DFT results

Q: What does hybrid DFT (HSE06) give for CuAu-ordered AlGaN₂ [P4̄m2, #115] (remark: doubtful: it includes the strain energy of another functional's geometry)?
A: The mixing enthalpy with respect to F4̄3m AlN and F4̄3m GaN is 0.970 meV/atom.